{"formula": "Rb2LiScF6", "sg": "Fm-3m", "xc": "HSE06", "calculated band-gap energy [eV]": 9.39}
{"formula": "triclinic AgNi2TeO6", "sg": "P1, no. 1", "xc": "r2SCAN+U", "formation energy [eV per atom]": -1.00}
{"formula": "monoclinic V6SiC3", "sg": "P2_1/m, no. 11", "xc": "r2SCAN", "formation energy [eV per atom]": -0.55}
{"formula": "LiAgHgI4", "sg": "I-4", "xc": "r2SCAN, of the electrons alone, at long wavelengths", "linear birefringence": 0.036, "refr. index": 2.137}
{"formula": "trigonal In2Ga3As3S3", "sg": "P31m, no. 157", "xc": "r2SCAN", "calculated density [g cm⁻³]": 4.66, "signed distance to the hull of all other phases (positive above) [meV/atom]": 39, "E_coh per atom [eV per atom]": 3.35}
{"formula": "1T-SiS2", "sg": "P-3m1", "xc": "r2SCAN", "magnetization M [μB per atom]": 0.00}
{"formula": "cubic Na7Tl", "sg": "Fm-3m, no. 225", "xc": "r2SCAN", "magnetization M [μB per atom]": 0.00}
{"formula": "beta′-MoO3", "case": "temperature: 300", "xc": "HSE06", "lattice thermal conductivity (LTC) along the highest-LTC direction, HSE06-BTE, 300 K [W/m-K]": 7.51, "average isotopically pure lattice thermal conductivity at 300 K (BTE, HSE06) [W/m-K]": 4.82, "relative weight of the four-phonon channel in the scattering of phonons that carry heat, from HSE06-based Boltzmann transport at 300 K [%]": 14.5, "mean free path above which phonons carry half of the heat at 300 K (Boltzmann transport, HSE06) [nm]": 4.2, "lattice thermal conductivity along the a axis at 300 K from the Boltzmann transport equation with HSE06 [W/m-K]": 7.51, "bb component of the lattice thermal conductivity tensor at 300 K (BTE with HSE06 force constants) [W/m-K]": 3.07}